BaAuO2 (space group P63/mmc), +1.12% shear strain between [0001] and [11-20] by MVS -> electronic density of states near the Fermi level (within about 0.2 eV) 1.572 states/eV per atom
MnNi7 (space group Fm-3m) by DFT (r2SCAN) -> electronic density of states near the Fermi level (within about 0.2 eV) 0.905 states/eV per atom, spin polarisation near the Fermi level -68.42 %, maximum spin magnetic moment on a single atom 3.581 μ_B
tetragonal Hf$_{2}$Sn (space group I4/mmm), lattice parameters set to Ti$_{2}$Sn values by rSCAN -> electronic density of states near the Fermi level (within about 0.2 eV) 0.389 states/eV per atom, average band velocity magnitude at E$_{F}$ 3.740 10⁵ m/s
orthorhombic Mo (space group Fddd) by vdW-DF-cx -> electronic density of states near the Fermi level (within about 0.2 eV) 0.751 states/eV per atom, average band velocity magnitude at E$_{F}$ 5.072 10⁵ m/s
orthorhombic Ti$_{6}$Cd$_{2}$Cu (space group Fmmm) by WC -> electronic density of states near the Fermi level (within about 0.2 eV) 0.841 states/eV per atom
hexagonal ScAu$_{5}$ (space group P$\bar{6}$2m) by OFR2 (remark: doubtful: the average over energy may be far from the value at the Fermi level itself, and can even change the other way) -> electronic density of states near the Fermi level (within about 0.2 eV) 0.502 states/eV per atom
monoclinic RhCuTe$_{4}$ (space group P2/m), under uniaxial strain of -1.6% in the [100] direction by DFT (PBEsol) -> electronic density of states near the Fermi level (within about 0.2 eV) 0.439 states/eV per atom, strain energy 1.073 meV/atom, uniaxial tensile stress (negative in compression) -0.998 GPa
CaIrSn (space group P4/nmm), at 4.5 GPa by hybrid DFT (HSE06) -> electronic density of states near the Fermi level (within about 0.2 eV) 0.363 states/eV per atom